A neutral Sb vacancy (site 6 of 7) in InAl6Sb7 (R3m) (42-atom cell, from the pure elements) was studied in BEEF-vdW (remark: doubtful: it includes the strain energy of another functional's geometry), where its formation energy equals 3.02 eV.
Within MACE-MPA-0 (machine-learned potential), a neutral Rh_Zn center (next to 4 Rh and 8 Zn) in RhCu2Zn5 (C2/m) (relative to the pure elements, supercell of 32 atoms) is found to have a formation energy of -0.19 eV.
A neutral V_S center in BaMgS2O8 (R-3) (relative to the pure elements, supercell of 48 atoms) was studied in DFT (PBEsol), where its formation energy equals 13.97 eV.
A neutral Se_S center (site 4 of 5) in Mg2Pb5S5Se2 (Cm) (relative to the pure elements, supercell of 42 atoms) was studied in DFT (PBEsol) (remark: doubtful: it relaxed to a cell whose proportions differ from the given one's by over 8%), where its formation energy equals 0.15 eV.
Within r2SCAN+D3(BJ)-ATM, a neutral V_K center (4-fold site) in K3LiIrO4 (C2/c) (relative to the pure elements, supercell of 36 atoms) is found to have a formation energy of 2.81 eV.
Within hybrid DFT (HSE06), a neutral V_Sn center in MgSc2Sn (P4/mmm) (relative to the pure elements, supercell of 32 atoms) (remark: doubtful: it includes the strain energy of another functional's geometry) is found to have a formation energy of 3.80 eV.
A neutral V_Sn center (next to 1 Au and 1 Sn) in Sr3AuSn3 (P-1) (relative to the pure elements, supercell of 28 atoms) was studied in hybrid DFT (HSE06) (remark: doubtful: it includes the strain energy of another functional's geometry), where its formation energy equals 1.85 eV.
Within DFT (PBEsol), a neutral V_Si center (site 1 of 2) in W2TiSi2C5 (P3m1) (relative to the pure elements, supercell of 40 atoms) is found to have a formation energy of 4.86 eV.
A neutral V_Cl center in cubic thallium manganese trichloride (relative to the pure elements, supercell of 30 atoms) was studied in DFT (PBEsol), where its formation energy equals 3.64 eV.
A neutral Sc_Y center (site 2 of 2) in Y3Sc2AlN6 (C2/m) (relative to the pure elements, supercell of 36 atoms) was studied in MACE-MPA-0 (machine-learned potential), where its formation energy equals -0.58 eV.
Within DFT-LDA, a neutral Sn_Te center (site 2 of 2) in Sn4S3Se3Te2 (Pm) (relative to the pure elements, supercell of 24 atoms) (remark: doubtful: it includes the strain energy of another functional's geometry) is found to have a formation energy of -0.04 eV.
Within hybrid DFT (HSE06), a neutral Au_Pd center in Ba3Pd4Au4 (I-42m) (relative to the pure elements, supercell of 33 atoms) (remark: doubtful: it includes the strain energy of another functional's geometry) is found to have a formation energy of 0.18 eV.
A neutral Cu_Au center (site 1 of 5) in MnAu12Cu3 (P4/mmm) (relative to the pure elements, supercell of 32 atoms) was studied in DFT (r2SCAN), where its formation energy equals 0.21 eV.
A neutral S vacancy (site 2 of 2) in Y8CSe3S4 (R-3m) (32-atom cell, from the pure elements) was studied in DFT-LDA (remark: doubtful: it includes the strain energy of another functional's geometry), where its formation energy equals 5.11 eV.
A neutral Nb vacancy in VNbO4 (Pmma) (24-atom cell, from the pure elements) was studied in DFT (PBEsol), where its formation energy equals 2.75 eV.
A neutral V vacancy in Ta2Nb3VC3 (P3m1) (36-atom cell, from the pure elements) was studied in DFT (r2SCAN), where its formation energy equals 4.63 eV.